## Ca3NTe (Pm-3m), neutral vacancy on the Ca sublattice, pure-element reservoirs, 40-atom supercell
MACE-MPA-0 (machine-learned potential) results
energy of formation: -0.05 eV